{"formula": "ErInPt", "sg": "P-62m", "xc": "r2SCAN meta-GGA", "nearest neighbours (Pt–In) [Å]": 2.75, "nearest neighbours (Er–Pt) [Å]": 2.99}
{"formula": "Cs2AmNb2O7", "sg": "Cmcm", "xc": "r2SCAN meta-GGA", "nearest neighbours (Nb–O) [Å]": 1.84, "nearest neighbours (Am–O) [Å]": 2.48, "nearest neighbours (Cs–O) [Å]": 2.86}